Calculated properties

HgZn3SeTe3 (space group P3m1), I substituting for Te (next to 1 Hg and 3 Zn), 1 in 12; DFT (LDA) (remark: doubtful: it includes the strain energy of another functional's geometry); substitution energy 0.61 eV
Au₆TiZr (space group C2/m, monoclinic), substitutional Hf on the Zr site, 1 in every 4 substituted; DFT-PBEsol; substitution energy 0.11 eV
α-ThSi2-type LaGe2 (space group I41/amd), Si substituting for Ge, 1 in 20; PET-OMat-S (machine-learned potential); substitution energy 0.13 eV
Si₃Zr₅ (space group Fmmm, orthorhombic), substitutional Ga on the Si site (9-fold site), 1 in every 12 substituted; DFT (LDA) (remark: doubtful: it includes the strain energy of another functional's geometry); substitution energy 0.95 eV
C₆Mo₃Si₂Ti (space group P3m1, trigonal), substitutional Zr on the Ti site, 1 in every 4 substituted; DFT-HSE06; substitution energy 0.52 eV
TaPd2 (space group Immm), W substituting for Pd, 1 in 18; r2SCAN+rVV10 (remark: doubtful: it includes the strain energy of another functional's geometry); substitution energy 2.38 eV
ZrIr2Pd (space group P4/mmm), Sc substituting for Zr, 1 in 8; DFT-r2SCAN; substitution energy 0.25 eV
Sn₄TaTi (space group I4/mcm, tetragonal), substitutional Zr on the Ta site, 1 in every 4 substituted; mBEEF (remark: doubtful: it includes the strain energy of another functional's geometry); substitution energy -0.53 eV
HfN₆Nb₃Ta₂ (space group P6̄m2, hexagonal), substitutional Zr on the Ta site, 1 in every 8 substituted; N12 (remark: doubtful: it includes the strain energy of another functional's geometry); substitution energy -1.05 eV
Br₄CuGa (space group I4̄, tetragonal), substitutional Cl on the Br site, 1 in every 20 substituted; r2SCAN+rVV10 (remark: doubtful: it includes the strain energy of another functional's geometry); substitution energy -0.26 eV
HfPtSi (space group Pnma), Sn substituting for Pt, 1 in 8; PET-OMat-S (machine-learned potential); substitution energy 3.51 eV
Y2IrRh (space group Fm-3m), Au substituting for Ir, 1 in 8; PET-OMat-S (machine-learned potential); substitution energy 0.04 eV